Simulation summary

We ran DFT-HSE06 on the (10-10) face of hexagonal Hf₆GaSb₂ [#189] (13.0 Å thick film) (remark: doubtful: it includes the strain energy of another functional's geometry) and found that its surface energy is 1.78 J m⁻².

When the (010) face of triclinic InAlSe₂ [#2] (15.1 Å thick film) is calculated with DFT-PBEsol, the surface energy is 0.17 J m⁻².

When the (001) surface of Co4InO8 [F-43m] (4.1 Å film) is calculated with DFT-PBEsol, the surface energy is 0.85 J m⁻².

We ran DFT-HSE06 on the (010) face of orthorhombic Pt₆Cu₅Al [#65] (5.9 Å thick film) (remark: doubtful: it includes the strain energy of another functional's geometry) and found that its surface energy is 1.82 J m⁻².

We ran PET-MAD-S 1.6 (machine-learned potential) on the (110) face of tetragonal Zr₄AuAg [#123] (6.9 Å thick film) and found that its surface energy is 1.85 J m⁻².

We ran MACE-MPA-0 (machine-learned potential) on the (11-20) face of trigonal ScHf₃C₂S₂ [#156] (8.4 Å thick film) and found that its surface energy is 1.97 J m⁻².

We ran PET-MAD-S 1.6 (machine-learned potential) on the (100) surface of Cd2SeTe [P4/nmm] (6.3 Å film) and found that its surface energy is 0.53 J m⁻².

We ran vdW-DF-cx on the (010) face of orthorhombic Ir₅Pt [#65] (5.8 Å thick film) (remark: doubtful: it includes the strain energy of another functional's geometry) and found that its surface energy is 4.01 J m⁻².

When the (101) face of tetragonal TaSn₂ [#140] (6.5 Å thick film) is calculated with PET-OMat-S (machine-learned potential) (remark: doubtful: the cells may differ in a second way, such as a distortion that only some of them made, so their differences needn't come from the stated change), the surface energy is 0.97 J m⁻².

We ran DFT-HSE06 on the (100) face of tetragonal AcZn₂VN₄ [#121] (10.7 Å thick film) and found that its surface energy is 1.27 J m⁻².

We ran r2SCAN+SOC on the (001) face of orthorhombic Ta₂Pd [#69] (12.8 Å thick film) (remark: doubtful: it includes the strain energy of another functional's geometry) and found that its surface energy is 3.50 J m⁻².

We ran PET-OMat-S (machine-learned potential) on the (010) surface of Al5P3As2 [Cm] (3.9 Å film) and found that its surface energy is 0.64 J m⁻².